First-principles data

Calculations on In on Si's site next to a vacancy of Si in diamond cubic Si (space group Fd-3m) (charge -1, spin 1, about D3d symmetry, nucleus: Si with 4 Si at 2.36 to 2.38 Å, 3.94 Å from the atom with the most spin, mean of 6 alike) with PBEsol on HSE06 geometries yield a ∫(ρ↑ − ρ↓) dV over the atom's Voronoi cell of 0.012 electrons.
With PBEsol on HSE06 geometries, we obtain for B replacing C in 4H-SiC (4H polytype, charge +1, spin 1, on the quasi-cubic site of C, about Cs symmetry, nucleus: Si with 3 C at 1.88 to 1.89 Å and 1 B at 1.93 Å, 1.93 Å from the atom with the most spin) (remark: the ground state is unsure) a ∫(ρ↑ − ρ↓) dV over the atom's Voronoi cell of 0.008 electrons.
With HSE06 hybrid DFT, we obtain for a defect pair of Sn replacing Si and N replacing O in alpha-quartz SiO2 (charge 0, spin 1/2, about C1 symmetry, nucleus: Si with 3 O at 1.60 to 1.62 Å and 1 N at 1.71 Å, 1.71 Å from the atom with the most spin) a ∫(ρ↑ − ρ↓) dV over the atom's Voronoi cell of 0.008 electrons, a l = 0 projected spin population in the atom's PAW sphere of -0.004 electrons, a p-orbital spin population in the atom's PAW sphere of -0.007 electrons and a N_d↑ − N_d↓ in the atom's PAW sphere of 0.007 electrons.
Calculations on B at an interstitial site in monoclinic HfO2 (space group P2_1/c) (charge -2, spin 1/2, about C1 symmetry, nucleus: Hf with 7 O at 2.12 to 2.34 Å and 1 B at 2.26 Å, 2.26 Å from the atom with the most spin) with HSE06 hybrid DFT (remark: this charge is never the stable one) yield a ∫(ρ↑ − ρ↓) dV over the atom's Voronoi cell of 0.036 electrons, a p-orbital spin population in the atom's PAW sphere of 0.001 electrons and a N_d↑ − N_d↓ in the atom's PAW sphere of 0.023 electrons.
Calculations on F on O's site in hexagonal La2O3 (space group P-3m1) (charge 0, spin 1/2, on the O site with 6 La at a mean 2.73 Å, about C3v symmetry, nucleus: F with 6 La at 2.79 to 2.84 Å and 6 O at 3.08 to 3.11 Å, part of the defect, 5.04 Å from the atom with the most spin) with HSE06 hybrid DFT (remark: this charge is never the stable one; the defect's images may have set the spin's place) yield a ∫(ρ↑ − ρ↓) dV over the atom's Voronoi cell of 0.021 electrons.
Calculations on a defect pair of an O-site vacancy and a N-on-O antisite defect in sinoite (Si2N2O) (charge 0, spin 1/2, about Cs symmetry, nucleus: Si with 1 O at 1.62 Å and 3 N at 1.72 to 1.73 Å, 3.85 Å from the atom with the most spin, mean of 2 alike) with DD-PBE0 on HSE06 geometries yield a ∫(ρ↑ − ρ↓) dV over the atom's Voronoi cell of 0.000 electrons.
Calculations on a defect pair of an In-site vacancy and Hf replacing In in indium gallium zinc oxide InGaZnO4 (space group P2/m) (Ga and Zn ordered in rows, charge -1, spin 1/2, on the In site with 6 O at a mean 2.19 Å and the In site with 6 O at a mean 2.19 Å, about C1 symmetry, nucleus: In with 6 O at 2.13 to 2.21 Å, 5.06 Å from the atom with the most spin) with HSE06 hybrid DFT yield a ∫(ρ↑ − ρ↓) dV over the atom's Voronoi cell of 0.000 electrons.
With HSE06 hybrid DFT, we obtain for a defect pair of a Ga-site vacancy and Si replacing Ga in β-Ga2O3 (space group C2/m) (charge -1, spin 1/2, on the Ga site with 4 O at a mean 1.84 Å and the Ga site with 4 O at a mean 1.84 Å, about Cs symmetry, nucleus: Ga with 4 O at 1.83 to 1.87 Å, 4.14 Å from the atom with the most spin, mean of 2 alike) (remark: this charge is never the stable one) a ∫(ρ↑ − ρ↓) dV over the atom's Voronoi cell of 0.000 electrons and a N_d↑ − N_d↓ in the atom's PAW sphere of 0.001 electrons.